Calculations on NbCoNiAl (No. 216) (at p = 3 GPa) with PBEsol+DMFT yield a largest lasting moment of a d shell in the paramagnet of 0.451 μB, a largest instantaneous moment of a d shell of 1.719 μB and a mass enhancement of the quasiparticles of 1.537.
Calculations on hcp Co (P63/mmc) (+1.5% shear strain between [1-100] and [0001]) with PBEsol+DMFT yield a largest lasting moment of a d shell in the paramagnet of 0.634 μB, a largest instantaneous moment of a d shell of 1.582 μB and a mass enhancement of the quasiparticles of 1.989.
With PBEsol+DMFT, we obtain for TiNi2Al3 (P4/mmm) a largest lasting moment of a d shell in the paramagnet of 0.292 μB, a largest instantaneous moment of a d shell of 1.660 μB and a mass enhancement of the quasiparticles of 1.238.
With PBEsol+DMFT, we obtain for RhPt2 (P-3m1) a largest lasting moment of a d shell in the paramagnet of 0.241 μB, a largest instantaneous moment of a d shell of 1.307 μB and a mass enhancement of the quasiparticles of 1.128.
Calculations on Sr₃Mg₂CoO₆ (No. 5) with PBEsol+DMFT yield a largest lasting moment of a d shell in the paramagnet of 2.842 μB and a largest instantaneous moment of a d shell of 2.873 μB.
With PBEsol+DMFT, we obtain for Fe3Ge (Fm-3m) (+1.2% uniaxial strain along [111]) a largest lasting moment of a d shell in the paramagnet of 2.412 μB and a largest instantaneous moment of a d shell of 2.652 μB.
With PBEsol+DMFT, we obtain for B1 CrC (biaxially strained by -1.6% in the (110) plane) a largest lasting moment of a d shell in the paramagnet of 0.663 μB, a largest instantaneous moment of a d shell of 1.998 μB and a mass enhancement of the quasiparticles of 1.688.
With PBEsol+DMFT, we obtain for CaRu₃B₂ (No. 191) a largest lasting moment of a d shell in the paramagnet of 0.248 μB, a largest instantaneous moment of a d shell of 1.502 μB and a mass enhancement of the quasiparticles of 1.331.
Calculations on L12 TiCo₃ (biaxially strained by -1.5% in the (001) plane) with PBEsol+DMFT yield a largest lasting moment of a d shell in the paramagnet of 0.391 μB, a largest instantaneous moment of a d shell of 1.616 μB and a mass enhancement of the quasiparticles of 1.678.
With PBEsol+DMFT, we obtain for CoAl (P6/mmm) a largest lasting moment of a d shell in the paramagnet of 0.514 μB, a largest instantaneous moment of a d shell of 1.440 μB and a mass enhancement of the quasiparticles of 1.825.
With PBEsol+DMFT, we obtain for Ca2RuNiGe2 (P-4m2) a largest lasting moment of a d shell in the paramagnet of 0.082 μB, a largest instantaneous moment of a d shell of 1.436 μB and a mass enhancement of the quasiparticles of 1.102.
With PBEsol+DMFT, we obtain for HfFeS2 (P-31m) (remark: not the ground state) a largest lasting moment of a d shell in the paramagnet of 2.540 μB and a largest instantaneous moment of a d shell of 2.709 μB.